Calculated properties

α-GaGeTe by r²SCAN => formation energy per atom -0.30 eV per atom
Sc4SeS5 (space group C2/m) by r2SCAN+rVV10 => formation energy per atom -2.08 eV per atom
Ti2SnN (space group P63/mmc) by r²SCAN => formation energy per atom -1.16 eV per atom
ilmenite-type CuVO3 (space group R-3) by r2SCAN+rVV10 => formation energy per atom -1.97 eV per atom
Li2In2GeS6 (space group Cc) by r2SCAN+rVV10 => formation energy per atom -0.93 eV per atom
Mn4Fe3Al (space group Fmmm) by r²SCAN => formation energy per atom 0.01 eV per atom
ScZr4N4 (space group C2/m) by r²SCAN => formation energy per atom -1.81 eV per atom
LiMgAlMo3O12 (space group P-1) by HSE => formation energy per atom -2.29 eV per atom